With GW (G0W0 from PBE), we obtain for SrSe in No. 225 (+3.6% shear, axes [001] and [110]) a computed direct band gap of 3.936 eV. When unstrained SrSe (NaCl structure, Fm-3m) is measured, the smallest direct gap is 4.47 eV (2 K, at X).